First-principles data

RPBE//r2SCAN+rVV10 predicts that the reaction In* + 3 CH3COOH(g) → In vacancy holding 3 H + In(CH3COO)3(g) at a top In atom (originally bonded to 5 O) on bare bixbyite In2O3(111) (1.78 nm² cell) (remark: r2SCAN+rVV10 missed its lab check on which materials etch) has an overall reaction energy per removed atom of -0.74 eV. HSE06-D3(BJ)//r2SCAN+rVV10 gives the reaction Zr* + 4 F* + 4 Al(CH3)3(g) → Zr vacancy + Zr(CH3)4(g) + 4 AlF(CH3)2(g) at a top Zr atom (originally bonded to 6 F) on β-ZrF4(100) (1.54 nm² cell) (remark: r2SCAN+rVV10 missed its lab check on which materials etch) an overall reaction energy per removed atom of 4.46 eV. r2SCAN+rVV10 predicts that the reaction Sr* + 2 F* + Hacac(g) → Sr vacancy + SrF(acac)(g) + HF(g) at a top Sr atom (originally bonded to 7 F) on SrF2(111) slab (surface unit cell of 1.29 nm²) (remark: this method missed its lab check on which materials etch) has an overall reaction energy per removed atom of 6.29 eV. RPBE//r2SCAN+rVV10 gives the reaction Al* + 3 F* + PMe3(g) → Al vacancy + AlF3(PMe3)(g) at a top Al atom (originally bonded to 3 F and 3 O) on (0001) surface of fluorinated α-Al2O3, 10.2 F atoms/nm² (for a reconstructed variant of the surface, lateral cell area 1.37 nm²) (remark: not checked against measurements; the starting site has a lower form; the surface has many rebuilt forms, and lower ones may exist) an overall reaction energy per removed atom of 1.53 eV. r2SCAN+rVV10 predicts that the reaction La* + 3 F* + 2 H2(g) → La vacancy + LaH2F(g) + 2 HF(g) at a top La atom (originally bonded to 9 F) on LaF3(0001) slab (surface unit cell of 1.33 nm²) (remark: this method missed its lab check on which materials etch) has an overall reaction energy per removed atom of 11.37 eV. rev-vdW-DF2//r2SCAN+rVV10 predicts that the reaction Al* + 3 F* + 3 CH4(g) → Al vacancy + Al(CH3)3(g) + 3 HF(g) at a top Al atom (originally bonded to 5 F) on α-AlF3(11-20) (1.39 nm² cell) (remark: r2SCAN+rVV10 missed its lab check on which materials etch) has an overall reaction energy per removed atom of 9.25 eV. rev-vdW-DF2//r2SCAN+rVV10 gives the reaction Hf* + 4 F* + 2 SiBr4(g) → HfF2Br2(g) + 2 SiFBr3(g) at the added Hf atom (originally bonded to 6 F) on HfF4(100) with one added HfF4 unit (1.52 nm² cell) (remark: r2SCAN+rVV10 missed its lab check on which materials etch) an overall reaction energy per removed atom of 0.86 eV. RPBE//r2SCAN+rVV10 gives the reaction Sn* + 4 F* + SiH4(g) → Sn vacancy + SnHF3(g) + SiH3F(g) at a top Sn atom (originally bonded to 6 F) on SnF4(001) slab (surface unit cell of 1.65 nm²) (remark: r2SCAN+rVV10 missed its lab check on which materials etch) an overall reaction energy per removed atom of 0.54 eV. RPBE//r2SCAN+rVV10 gives the reaction Zn* + 2 F* + 2 SiCl4(g) → Zn vacancy + ZnCl2(g) + 2 SiFCl3(g) at a top Zn atom (originally bonded to 4 F and 1 O) on fluorinated wurtzite ZnO(10-10), with 11.9 F per nm² (1.34 nm² cell) (remark: r2SCAN+rVV10 missed its lab check on which materials etch; the surface is metastable, as it has a lower form) an overall reaction energy per removed atom of -0.74 eV. r2SCAN+rVV10 gives the reaction Hf* + 4 Cl* + 3 C2H6(g) → Hf vacancy + HfCl(C2H5)3(g) + 3 HCl(g) at a top Hf atom (originally bonded to 4 O and 3 Cl) on chlorinated monoclinic HfO2(-111) surface at a Cl coverage of 9.2 nm⁻² (surface unit cell of 1.31 nm²) (remark: this method missed its lab check on which materials etch; includes the strain of a crowded layer; may include a rearrangement of the surface) an overall reaction energy per removed atom of 8.38 eV. r2SCAN+rVV10 gives the etch reaction ZnF2(s) + 2 CH4(g) → Zn(CH3)2(g) + 2 HF(g) of ZnF2(s) (space group P42/mnm) an overall reaction energy per removed atom of 4.65 eV. RPBE//r2SCAN+rVV10 predicts that the reaction Ti* + 4 HCOOH(g) → Ti vacancy holding 4 H + Ti(HCOO)4(g) at a top Ti atom (originally bonded to 5 O) on clean anatase TiO2(101) (surface unit cell of 1.55 nm²) (remark: r2SCAN+rVV10 missed its lab check on which materials etch; the last uptake includes an O atom's return to its site) has an overall reaction energy per removed atom of 0.43 eV. r2SCAN+rVV10 predicts that the reaction Ga* + 3 F* + H2O(g) → Ga vacancy + GaF2(OH)(g) + HF(g) at a top Ga atom (originally bonded to 3 F and 2 O) on fluorine-passivated β-Ga2O3(010) with 11.6 fluorine atoms per nm² (surface unit cell of 1.37 nm²) (remark: this method missed its lab check on which materials etch; the surface is metastable, as it has a lower form) has an overall reaction energy per removed atom of 5.14 eV. ωB97M-V//r2SCAN+rVV10 predicts that the etch reaction NiCl2(s) + SMe2(g) → NiCl2(SMe2)(g) of NiCl2(s) (space group R-3m) (remark: only r2SCAN+rVV10 has a lab check's verdict) has an overall reaction energy per removed atom of 1.49 eV. RPBE//r2SCAN+rVV10 predicts that the etch reaction Pt(s) + 2 HCl(g) + 2 NH3(g) → PtCl2(NH3)2(g) + H2(g) of crystalline Pt (space group Fm-3m) (remark: only r2SCAN+rVV10 has a lab check's verdict) has an overall reaction energy per removed atom of -0.69 eV. r2SCAN+rVV10 predicts that the reaction Al* + 3 F* + 2 PMe3(g) → Al vacancy + AlF3(PMe3)2(g) at a top Al atom (originally bonded to 4 F and 2 O) on amorphous AlOF (for a reconstructed variant of the surface, lateral cell area 1.39 nm²) (remark: not checked against measurements; one site of one small amorphous model) has an overall reaction energy per removed atom of 3.25 eV. RPBE//r2SCAN+rVV10 predicts that the reaction Mg* + 2 Cl* + 2 NMe3(g) → Mg vacancy + MgCl2(NMe3)2(g) at a top Mg atom (originally bonded to 5 Cl) on MgCl2(10-14) slab (surface unit cell of 1.56 nm²) (remark: not checked against measurements) has an overall reaction energy per removed atom of 0.34 eV. r2SCAN+rVV10 gives the reaction Ga* + 3 F* + 2 Al(CH3)3(g) → Ga vacancy + GaF(CH3)2(g) + 2 AlF(CH3)2(g) at a top Ga atom (originally bonded to 5 F) on GaF3(01-12) at its fivefold site (2.01 nm² cell) (remark: this method missed its lab check on which materials etch) an overall reaction energy per removed atom of 2.04 eV. rev-vdW-DF2//r2SCAN+rVV10 predicts that the etch reaction MgO(s) + 2 HCOOH(g) → Mg(HCOO)2(g) + H2O(g) of MgO(s) (space group Fm-3m) (remark: only r2SCAN+rVV10 has a lab check's verdict) has an overall reaction energy per removed atom of 0.85 eV. RPBE//r2SCAN+rVV10 gives the reaction Sc* + 3 F* + HCOOH(g) → Sc vacancy + ScF2(HCOO)(g) + HF(g) at a top Sc atom (originally bonded to 5 F) on ScF3(100) at its fivefold site (surface unit cell of 1.62 nm²) (remark: r2SCAN+rVV10 missed its lab check on which materials etch; the vacancy's form may be peculiar to r2SCAN+rVV10) an overall reaction energy per removed atom of 4.44 eV. RPBE//r2SCAN+rVV10 predicts that the etch reaction CuI(s) + pyridine(g) → CuI(py)(g) (py = pyridine) of bulk CuI (space group F-43m) (remark: only r2SCAN+rVV10 has a lab check's verdict) has an overall reaction energy per removed atom of -0.20 eV. HSE06-D3(BJ)//r2SCAN+rVV10 gives the reaction Zr* + 4 F* + 3 Hacac(g) → Zr vacancy + ZrF(acac)3(g) + 3 HF(g) at a top Zr atom (originally bonded to already come out onto the surface, 6.4 Å from its site, and has 6 F) on fluorinated m-ZrO2(-111) with 18.0 F/nm² (for a reconstructed variant of the surface, lateral cell area 1.33 nm²) (remark: r2SCAN+rVV10 missed its lab check on which materials etch; the surface has many rebuilt forms, and lower ones may exist; the surface is metastable, as it has a lower form) an overall reaction energy per removed atom of 2.32 eV. rev-vdW-DF2//r2SCAN+rVV10 predicts that the reaction Co* + CH3COOH(g) → Co(CH3COO)(g) + 0.5 H2(g) at the added Co atom (originally bonded to 3 Co) on Co(0001) slab with an adatom (surface unit cell of 1.31 nm²) (remark: not checked against measurements; its electronic state is in doubt) has an overall reaction energy per removed atom of 2.83 eV. RPBE//r2SCAN+rVV10 gives the reaction Hf* + 4 F* + 2 CH4(g) → Hf vacancy + HfF2(CH3)2(g) + 2 HF(g) at a top Hf atom (originally bonded to 6 F) on amorphous HfOF2 (surface unit cell of 1.39 nm²) (remark: r2SCAN+rVV10 missed its lab check on which materials etch; one site of one small amorphous model) an overall reaction energy per removed atom of 5.31 eV.